Computed values

## Si(100)-(2×1), with one H on each dimer atom, etch step (*O)(*Si)(*SiH)SiH + HCl(g) → (*Si)(*SiH)SiHCl + *OH (HCl breaking the Si-O back bond; O inserted in one of its back bonds), 1.18 nm² cell
RPBE//r²SCAN+rVV10 results
remark: r2SCAN+rVV10 missed its lab check on barriers
reaction barrier measured from the adsorbed initial state: 1.01 eV
saddle-point energy relative to the separated-reactant asymptote: 1.04 eV
energy barrier for the reverse reaction: 0.19 eV
effective activation energy Ea,eff (greatest rise from any state to any later state): 1.04 eV

## SiGe (F-43m) with Bi on 0.926% of the Ge sites (2.2×10²⁰ cm⁻³), ordered alloy, periodic array of neutral dopants, at the undoped r2SCAN lattice
r²SCAN results
remark: not checked against measurements
Δ_SOC(EF − EC) for the undoped host with rigid bands at the same electron concentration n: 0.001 eV

## Σ9 (771)/(-5-57)[1-10] asymmetric tilt grain boundary in diamond-cubic Ge
r²SCAN results
remark: not checked against measurements; a lower structure may exist
grain boundary formation energy: 0.439 J m-2
grain-boundary free volume per unit area: 0.10 Å

## bare wurtzite ZnO(101̄0) surface, surface O atom (bonded to 3 Zn, and to Mo of the adsorbate; 0.1 Å above the adsorbate-free surface's top heavy atom; O-Zn 2.00 to 2.10 Å, O-adsorbate Mo 2.10 Å) beside the adsorbed product of the step MoO2Cl2 → MoO2Cl* + Cl*, θ = 0.75 nm⁻²
r²SCAN on r²SCAN+rVV10 geometries results
remark: the product may have lower forms
ground-state partial charge on O from Bader analysis: -1.24 e
final-state partial charge on O from Bader analysis, including the charge of the core hole: -0.81 e

## amorphous SiO₂ film surface with an areal OH density of 4.1/nm², dicarbonyl(methylcyclopentadienyl)(nitrosyl)molybdenum adsorbed, A = 1.45 nm², P = 10 Pa
transition-state theory on ωB97M-V//r²SCAN+rVV10 results
remark: not checked against measurements; one patch of a glass that a learned potential made; the slab has a lower form
log10 of the equilibrium site occupancy (fraction of sites) by the intact molecule at 250 °C, neglecting reactions: -3.1

## adsorbate-free Ru(0001), C atom (bonded to 3 H and C; one of 3 alike) of intact adsorbed tBuCOOH, θ = 0.99 nm⁻²
r²SCAN ΔSCF on r²SCAN+rVV10 geometries results
remark: not checked against measurements; the hole is probably overscreened in this small cell; a charge-transfer final state, so the main line may lie higher
core-level C 1s binding-energy shift (relative to C bonded to 3 H and C in gaseous tBuCOOH, after adding the adsorbate-free surface's work function): 0.02 eV
final-state (screening) part of the C 1s shift (relative to C bonded to 3 H and C in gaseous tBuCOOH, after adding the adsorbate-free surface's work function): -0.90 eV

## AlH₂I/Al₃Ta(110) (Al-terminated)
detailed balance with unit sticking on r²SCAN+rVV10//rev-vdW-DF2 results
remark: the same calculation in rev-vdW-DF2 missed its lab check on binding energies
log10 of the desorption rate constant in s⁻¹ at 200 °C: -8.6
log10 of the desorption rate constant in s⁻¹ at 300 °C: -4.1
log10 of the desorption rate constant in s⁻¹ at 400 °C: -0.9

## H loss from adsorbed CH₃C(C)CH₃ to give CH₃C(C)CH₂* and H* on β-Mo₂N(001) with Mo/N termination
optB88-vdW//rev-vdW-DF2 results
remark: not checked against measurements
reaction energy with each species adsorbed separately: -0.02 eV

## Li5In4 in P-3m1, r2SCAN structure
LAK + Boltzmann transport with a constant relaxation time results
remark: the same calculation in r2SCAN missed its lab check on Hall coefficients for a constant mean free path
295 K ordinary Hall coeff. (low field, B along a, − for electrons, + for holes): 4.53 ×10⁻¹⁰ m³/C
ordinary Hall resistivity per unit field ρH/B at 295 K for weak B along c (negative for electron-like conduction): 7.89 ×10⁻¹⁰ m³/C
ordinary ⟨RH⟩ (295 K, B → 0, orientation average): 5.65 ×10⁻¹⁰ m³/C

## gaseous NbF5, 10 Pa in 100 Pa of N2
unimolecular rate theory on ωB97M-V//PBE0-D3(BJ) results
remark: this method missed its lab check on main-group rates; faster routes may be missing
log10 of the upper limit to the total single-step unimolecular decomposition rate in s⁻¹ at 100 °C: -54.0
log10 of the upper limit to the total single-step unimolecular decomposition rate in s⁻¹ at 200 °C: -38.3
log10 of the upper limit to the total single-step unimolecular decomposition rate in s⁻¹ at 300 °C: -28.5
log10 of the upper limit to the total single-step unimolecular decomposition rate in s⁻¹ at 400 °C: -21.6

## perovskite polymorph of PbTiO₃, fully relaxed, space group P4mm, pseudocubic a ≤ b ≤ c, single-domain response at constant strain, 0 K
LDA results
remark: the same calculation in r2SCAN+rVV10 missed its lab check; functionals give different forms of the perovskite cell; the cell is polar, so this may be a frozen ferroelectric's response
static dielectric constant ε0 in the a direction: 170
total (electronic + ionic) dielectric constant along b: 170
static εr along c: 32.1

## beta-Si3N4 in P63/m, Pd on Si's site, net spin 1 μB at charge -3 and 0 μB at charge -4
HISS results
remark: an unsure charge correction
mass-weighted lattice relaxation ΔQ between the -3 and -4 charge states: 5.58 amu^½ Å
maximum displacement of any atom between the q = -3 and q = -4 geometries: 0.49 Å

## reaction HBr + GaCl₂(AsH₂)(H₂O) → AsH₃ + GaBrCl₂(H₂O) in aqueous solution, undissociated species, c = 1 mol/L, pure H2O as implicit solvent only
LC-ωPBE-D3(BJ)/SMD//B3LYP-D4 results
remark: checked against only a few measurements
G(products) − G(reactants) at 25 °C: -61.6 kJ/mol

## cyclo[CH₂CH₂CH₂CH₂CH] adsorbed on θ-phase CuAl₂(001) with Al termination
rev-vdW-DF2 results
remark: this method missed its lab check
ΔEf [CH₄(g)/H₂(g) reference]: 3.42 eV

## wurtzite AlN with B on 4.17% of the cation sites, (0001) film at +3% biaxial strain, one quasi-random Al46B2N48 cell, uniform polarization reversal through the layered hexagonal structure
LDA results
Ps along c (ΔP/2): 123.0 μC/cm2

## am-InGaZnO₄, H atom (neighbours Ga at 1.57 Å (which has 3 O), In at 2.06 Å (5 O); nearest O at 2.49 and 2.55 Å) at interstitial H (charge -1; as H on metal; nearest metals Ga at 1.6 Å, In at 2.1 Å, In at 2.7 Å, Zn at 3.3 Å and In at 3.4 Å)
HSE06 on r²SCAN geometries results
remark: such values missed their lab check, which had only other elements; a learned potential made the glass; usually not the lowest form at this charge
²H NMR quadrupolar coupling parameter C_Q: 0.084 MHz
ηQ: 0.25